DFT results

Compound & Case & Theory & Remark & Isotropic component of the ¹⁷⁷Hf hyperfine tensor [MHz] & Axial part (A∥ − A$_{iso}$)/2 of the ¹⁷⁷Hf hyperfine tensor [MHz] \\
\hline
monoclinic HfO$_{2}$ & lutetium–lanthanum complex ($\mathrm{Lu_{Hf}}$–$\mathrm{La_{Hf}}$), charge -1, spin 1/2, about C1 symmetry, nucleus: Hf with 7 O at 2.01 to 2.32 Å, 2.07 Å from the atom with the most spin & r2SCAN on HSE06 geometries & this charge is never the stable one; the isotropic part lacks core polarization & -21.0 & -0.95 \\